Computed values

- ZrNbSn [I4/mmm]: r²SCAN shear modulus G 47 GPa, E-modulus 125 GPa
- Ba2MgMoO6 [Fm-3m], (110) surface: r²SCAN γ_surf 1.10 J m⁻²
- Cs₂Bi₂O₅ [P1]: HSE calculated band-gap energy 3.15 eV
- La₂Mo₄O₁₅ [P-1], no spin: r²SCAN shear modulus G 19.5 GPa, E-modulus 52.4 GPa